Q: What does r²SCAN+rVV10 give for GeTeBr in C2/m?
A: The mh* along b is 0.15 m0, the hole effective mass at 4° from the a axis is 0.82 m0 and the effective mass of holes at 4° to the ab-plane normal is 5.9 m0.

Task: estimate the r2SCAN meta-GGA result for orthorhombic CaYPt2 in Pmn21.
Answer: calculated VBM–CBM gap 0.00 eV

Q: What does r²SCAN+rVV10 give for monoclinic La6GeAs3Cl2 in C2/m?
A: The interband ε2 at 0.5 eV is 18, the interband ε2 at 0.75 eV is 5.9, the interband ε2 at 1 eV is 2.6, the interband ε2 at 1.25 eV is 2.5, the interband ε2 at 1.5 eV is 4.3 and the interband ε2 at 2 eV is 5.0.

Q: What does r2SCAN meta-GGA give for orthorhombic ordered Pd3Ga0.5Al0.5 in Cmmm?
A: The per-atom electron population of the occupied Pd(4d) states is 9.3, the DOS-weighted average of E − EF over occupied Pd 4d states is -2.77 eV, the per-atom electron population of the occupied Ga(4s) states is 1.2, the DOS-weighted average of E − EF over occupied Ga 4s states is -6.82 eV, the per-atom electron population of the occupied Ga(4p) states is 2.0 and the DOS-weighted average of E − EF over occupied Ga 4p states is -3.85 eV.

Q: What does r2SCAN meta-GGA give for Zr4ON in C2/c?
A: The elastic modulus c11 is 258 GPa, the elastic modulus c12 is 69.9 GPa, the elastic modulus c13 is 115 GPa, the elastic modulus c22 is 235 GPa, the elastic modulus c23 is 147 GPa and the elastic modulus c33 is 252 GPa.

Q: What does r2SCAN meta-GGA give for Ca2Pd6Sb3 in P-62m?
A: The DOS(EF) is 0.27 per eV per atom.

Q: What does HSE06 hybrid DFT give for monoclinic Sr3RhO6 in C2/m?
A: The calculated smallest direct band-gap energy Eg,dir is 1.61 eV.

Q: What does r²SCAN+rVV10 give for monoclinic KEuGeS4 in P21?
A: The avg. Bader charge (K) is 0.85 e, the avg. Bader charge (Eu) is 1.79 e, the avg. Bader charge (Ge) is 1.40 e and the avg. Bader charge (S) is -1.01 e.

Task: estimate the r²SCAN shifted to the HSE06 gap result for ZnBe2Cl6 in C2/c.
Answer: direct absorption edge (α = 1 μm⁻¹) 6.61 eV, calculated onset energy in excess of the band gap Eg 0.08 eV, direct absorption edge (α = 10 μm⁻¹) 6.91 eV, direct absorption coefficient at 589 nm 0.00 per μm and limiting efficiency of a 0.5-micrometre-thick solar cell based on the direct absorption spectrum 0.0 %

Q: What does r2SCAN meta-GGA give for HfZrSn in P4/nmm?
A: The elastic modulus c11 is 125 GPa, the elastic modulus c12 is 102 GPa, the elastic modulus c13 is 81.5 GPa, the elastic modulus c33 is 218 GPa, the elastic modulus c44 is 42.8 GPa and the elastic modulus c66 is 73.1 GPa.

Task: estimate the r2SCAN meta-GGA result for orthorhombic TiNiP2 in Pnma.
Answer: DOS(EF) 0.42 per eV per atom

Q: What does r2SCAN meta-GGA give for monoclinic Cu11Zn in P2/m?
A: The optical reflectivity R at 450 nm is 57 %, the optical reflectivity R at 550 nm is 68 %, the optical reflectivity R at 633 nm is 76 % and the optical reflectivity R at 650 nm is 79 %.